Calculated properties

Formula	Symmetry	System	Functional	Remark	Principal ¹⁷O hyperfine value (smallest in size) [MHz]	Principal ¹⁷O hyperfine value (middle in size) [MHz]	Principal ¹⁷O hyperfine value (largest in size) [MHz]	Core-polarization part of the isotropic ¹⁷O hyperfine coupling [MHz]
alpha-Al2O3	R-3c	Co-on-Al substitution (Co_Al), charge -2, spin 1, about C3 symmetry, nucleus: O with 4 Al at 1.81 to 2.08 Å, 4.23 Å from the atom with the most spin, mean of 3 alike	HSE06	-	-0.69	-0.74	-1.25	0.03
ZrSiO4	I41/amd	La on Zr's site next to a vacancy of O, charge -2, spin 1/2, about Cs symmetry, nucleus: O with 1 Si at 1.61 Å, 1 Zr at 2.08 Å and 1 La at 2.60 Å, 4.67 Å from the atom with the most spin	HSE06	-	-5.67	-5.74	-7.53	0.28
HfO2	Pca21	W on Hf's site, charge -1, spin 3/2, about C1 symmetry, nucleus: O with 2 Hf at 2.01 to 2.11 Å and 1 W at 2.07 Å, 2.07 Å from the atom with the most spin	HSE06	the electron may be partly the host's own	2.63	-3.40	-4.76	1.55
α-quartz GeO2	-	Al-on-Ge substitution (Al_Ge), charge 0, spin 1/2, about C1 symmetry, nucleus: O with 1 Al at 1.70 Å and 1 Ge at 1.71 Å, 2.77 Å from the atom with the most spin	HSE06	HSE06, which gave the structure, may spread the hole too far	4.95	5.15	-14.9	5.46
monoclinic ZrO2	-	Sn-on-Zr substitution (Sn_Zr), charge -1, spin 1/2, about C1 symmetry, nucleus: O with 2 Zr at 2.03 to 2.12 Å and 1 Sn at 2.10 Å, 2.1 Å from the atom with the most spin	HSE06	this charge is never the stable one	-65.9	-66.5	-94.5	6.68
A-La2O3	-	complex of a Hf-on-La substitution and an O vacancy (Hf_La–V_O), charge -2, spin 3/2, on the O site with 4 La at a mean 2.39 Å, about C3v symmetry, nucleus: O with 1 Hf at 2.02 Å and 3 La at 2.43 to 2.67 Å, 2.67 Å from the atom with the most spin, mean of 3 alike	HSE06	the ground state is unsure	0.52	-1.74	-4.08	1.60
quartz (SiO2)	P3221	complex of a Mg-on-Si substitution and the Li interstitial (Mg_Si–Li_i), charge +1, spin 1, about C2 symmetry, nucleus: O with 2 Si at 1.60 to 1.63 Å, 2.5 Å from the atom with the most spin, mean of 2 alike	HSE06	the ground state is unsure	0.80	0.94	-17.0	4.77
MgO	-	complex of a Sc-on-Mg substitution and a Mg vacancy (Sc_Mg–V_Mg), charge 0, spin 1/2, about Cs symmetry, nucleus: O with 6 Mg at 2.08 to 2.15 Å, 2.94 Å from the atom with the most spin	HSE06	HSE06, which gave the structure, may spread the hole too far	2.62	2.64	-10.4	3.45
cassiterite (SnO2)	-	complex of a N-on-O substitution and a Zn-on-Sn substitution (N_O–Zn_Sn), charge -2, spin 1/2, about C2v symmetry, nucleus: O with 3 Sn at 2.02 to 2.10 Å, 2.7 Å from the atom with the most spin	HSE06	-	6.04	9.08	10.1	0.12
AlN	-	complex of an O-on-N substitution and an Y-on-Al substitution (O_N–Y_Al), charge 0, spin 1/2, about C1 symmetry, nucleus: O with 3 Al at 1.83 to 2.01 Å and 1 Y at 2.22 Å, part of the defect, 2.01 Å from the atom with the most spin	HSE06	this charge is never the stable one	-82.2	-83.4	-107	4.68
cubic Y2O3	Ia-3	N on O's site next to N on O's site, charge +1, spin 1/2, about C2 symmetry, nucleus: O with 4 Y at 2.23 to 2.34 Å, 4.63 Å from the atom with the most spin, mean of 4 alike	HSE06	-	-1.67	-1.73	-3.89	0.54
beta-Ga2O3	-	Ca-on-Ga substitution (Ca_Ga), charge +1, spin 1, on the Ga site with 6 O at a mean 2.00 Å, about C1 symmetry, nucleus: O with 2 Ga at 1.88 Å and 1 Ca at 2.24 Å, 3.45 Å from the atom with the most spin	HSE06	-	4.71	5.48	-131	38.6
c-In2O3	-	complex of a Ga-on-In substitution and interstitial O (Ga_In–O_i), charge +1, spin 1/2, on the In site with 6 O at a mean 2.19 Å, about C1 symmetry, nucleus: O with 1 O at 1.32 Å, 1 Ga at 2.01 Å and 1 In at 2.43 Å, part of the defect and with the most spin	HSE06	-	48.4	51.4	-249	83.3
wurtzite ZnO	-	Tc on Zn's site, charge +1, spin 2, about Cs symmetry, nucleus: O with 3 Zn at 1.99 to 2.01 Å and 1 Tc at 2.10 Å, 2.1 Å from the atom with the most spin	HSE06	-	-0.58	-1.63	3.31	0.46
rutile (TiO2)	-	complex of a Ga-on-Ti substitution and the H interstitial (Ga_Ti–H_i), charge -1, spin 1/2, about C1 symmetry, nucleus: O with 3 Ti at 1.89 to 2.04 Å, 2.04 Å from the atom with the most spin	HSE06	-	0.70	7.29	8.50	-1.01
HfZrO4	Pc	La on Hf's site next to a vacancy of O, polar orthorhombic phase, Hf and Zr in alternate (001) planes, charge +2, spin 1/2, on the O site with 2 Hf and 1 Zr at a mean 2.11 Å, about C1 symmetry, nucleus: O with 1 Hf at 2.01 Å, 1 Zr at 2.15 Å and 1 La at 2.46 Å, 2.33 Å from the atom with the most spin	HSE06	the defect's images may have set the spin's place	8.65	9.62	-141	43.0
zircon-type HfSiO4	-	complex of antisite Si on the Hf sublattice and a Ti-on-Hf substitution (Si_Hf–Ti_Hf), charge -1, spin 1/2, about Cs symmetry, nucleus: O with 1 Si at 1.63 Å, 1 Ti at 1.97 Å and 1 Hf at 2.17 Å, 1.97 Å from the atom with the most spin	HSE06	-	2.40	6.82	9.56	0.23